Calculated properties

a mean-field microkinetic model on optB88-vdW//rev-vdW-DF2 (worse than guessing on published processes) gives Rh-on-Rh(111) thermal ALD with (C2H5C5H4)Rh(CO)2 dosed before CH3CH2OH in each cycle (doses: 10 Pa for 2 s then 100 Pa for 10 s, with 5 s purges) (remark: this model missed its lab check; the model has no sink for the precursor's carbon, so any that stays limits growth; no growth of Rh, with solid C favoured; that may be false, as this functional puts deposition too far uphill) a net Rh loading per cycle at T = 200 °C of 0.048 atoms/nm².